wurtzite AlN (space group P63mc), Hf on Al's site next to Y on Al's site, charge 0, spin 1/2, about C1 symmetry, nucleus: Al with 4 N at 1.86 to 1.90 Å, 3.14 Å from the atom with the most spin
functional: DD-PBE0 on HSE06 geometries
aluminum-27 nuclear quadrupole coupling eQV_zz/h: -3.57 MHz
site spin magnetisation (Voronoi-cell integration): 0.005 electrons

alpha-Al2O3, interstitial tantalum (Ta(i)), charge +2, spin 1/2, about Ci symmetry, nucleus: Al with 6 O at 1.80 to 2.00 Å, 2.91 Å from the atom with the most spin, mean of 2 alike
functional: PBEsol on HSE06 geometries
remark: this charge is never the stable one; the sign means little, as η is near 1
aluminum-27 nuclear quadrupole coupling eQV_zz/h: 3.05 MHz